Calculated properties

| Crystal | Symmetry | Case | Method | Remark | Result |
|---|---|---|---|---|---|
| hydroxylated (0001) surface of α-Al2O3 with a bridging OH density of 15.3 nm⁻² | - | C atom (in a molecule with no bond to the surface; bonded to 3 H and Si; one of 3 alike) of intact adsorbed SiMe3(NMe2), adsorbate coverage of 0.73 per nm² | r²SCAN on r²SCAN+rVV10 geometries | - | Bader atomic charge q(C) in the electronic ground state -0.75 e; QTAIM charge of C in the presence of the core hole, including the hole's charge -1.42 e; ΔN_Bader of the adsorbate (core-hole state minus ground state, overestimates charge transfer) 0.06; CLS_max − CLS_min for C 1s over like atoms (initial state) 0.14 eV |
| gaseous methylaluminium (AlMe) | - | C atom (bonded to 3 H and Al), free molecule | CCSD(T) with a fixed core hole on r²SCAN+rVV10 geometries | its lab check passed, but lacked some of these elements | C 1s XPS peak shift in binding energy, referenced to C with 4 bonded H neighbours in CH4 vapour -1.53 eV |
| bare Ta(110) | - | reaction B2H6 → H* + B2H5* (dissociative adsorption), 1.23 nm² cell | RPBE//r²SCAN+rVV10 | not checked against measurements | E(product, best site found) − E(separated reactants) -1.45 eV |
| (001)-(2×1) surface of Si with a Ge surface layer one atom thick, clean away from the reaction site | - | reaction GeH3* → GeH2* + H* (decomposition of an adsorbed fragment; the group's H moves to a surface Ge atom that is three or more bonds from its site, and its Ge atom bonds to a surface Ge atom that is two bonds from its site) at the two atoms of one dimer (Ge-GeH3 and Ge-H), 2.36 nm² surface cell | r²SCAN+rVV10 | not checked against measurements; a state with two lone dangling bonds may have a lower, spin-polarized form | energy of reaction -0.06 eV |
| F-Ge(100) surface (2×1, 1 F on each dimer atom) | - | etch step (*Ge)2(*GeF)GeF + HCl(g) → (*Ge)2GeClF + *GeHF (HCl breaking the Ge-Ge dimer bond), 1.28 nm² surface cell | rev-vdW-DF2//r²SCAN+rVV10 | r2SCAN+rVV10 missed its lab check on barriers | Ea (from the adsorbed state) 0.92 eV; energy of the transition state with respect to the infinitely separated reactants 0.62 eV; reverse barrier 1.53 eV; overall Ea (max. rise from any state to a later state) 0.92 eV |
| iridium monosilicide | Pnma, #62 | (100) cleavage, MnP structure type (b < a < c), stepped cut, surface cell 6.50 × 7.06 Å, γ = 63° | PBEsol on rescaled r²SCAN geometries | not checked against measurements | ideal work of separation to form two relaxed surfaces in the most favorable configuration found with r2SCAN 5.45 J m-2 |
| tantalum disilicide | P6_222, #180 | C40-type structure, tensile axis [0001], uniaxial stress state | DFT-r2SCAN | past the first instability in r2SCAN | stiffness of the softest long-wavelength acoustic mode at a tensile strain of 17.5% 32.9 GPa |
| aqueous cleavage of the Ti-N bond of Ti(OOH)(OH)2-NHTi(OH)3 (a cluster model of titanium nitride in peroxide) by H3PO4 | - | explicit solvation by 3 further H2O, 1 mol dm⁻³ etchant, mechanism in which the metal first coordinates the new ligand | LC-ωPBE-D3(BJ)/SMD//B3LYP-D4 | this method missed its lab check; the change with temperature is unreliable; the metal has fewer neighbors than in many solids, so may react far more easily than its film; the metal may hold too few waters; ωB97M-V's barriers on metals are below measured ones; forms with a further bridge, which can be much lower, were left out | log10 of the reaction rate per bond in 1/s from the Eyring equation at 80 °C with 1 M etchant 7.1; log10 of the reaction rate per bond in 1/s from the Eyring equation at 160 °C with 1 M etchant 8.3 |
| bare Cu2O(111) | - | etch step *Cu + *OH + HCl(g) → *Cu-Cl + H2O(g) (HCl turning OH into H2O; once the site has reacted with 1 HCl), 1.24 nm² cell | r²SCAN+rVV10 | other bonds change too; the surface is metastable, as it has a lower form | vacuum-aligned highest occupied level of the product slab, free of gaseous products -5.40 eV; E_LUMO − E_vac of the slab (after the step, any gaseous product desorbed) -5.09 eV; outward surface dipole change per cell from before to after the step, with any gas-phase product removed -0.14 e Å |
| HCOOH* → HCOO* + H* on Ru(10-15) with 2.4 Me-amd per nm² | - | 1.69 nm² cell, Me-amd: N,N'-dimethylacetamidinate | optB88-vdW//rev-vdW-DF2 | the same calculation in rev-vdW-DF2 missed its lab check on clean surfaces' barriers; the clean surface's cell may differ in width | TS energy shift, covered minus clean surface, gas-referenced 0.29 eV |
| amorphous In-Ga-O with In:Ga = 1:2 | - | O atom (bonded to 3 Ga; 3.75 Å from the defect) at interstitial H (charge -1; as a hydroxyl; nearest metals Ga at 2.4 Å, Ga at 2.6 Å, In at 2.7 Å, Ga at 2.9 Å and In at 2.9 Å) | DFT-r2SCAN | such values missed their lab check; a learned potential made the glass; metals trap two of the electrons, and in HSE06 such forms are almost never as stable as charge +1; includes a lasting rearrangement of the glass | nuclear quadrupole coupling constant C_Q of ¹⁷O 7.12 MHz; EFG asymmetry parameter η 0.31 |
| titanium monosilicide | Pnma, #62 | substitutional Zr on the Si site, chemical potentials bounded by the elemental phases or spontaneous vacancy formation, competing compounds not considered | RPBE on r²SCAN geometries | not checked against measurements | heat of solution of bulk zirconium at the Ti-rich limit 2.07 eV; heat of solution of bulk zirconium at the Si-rich limit 3.55 eV |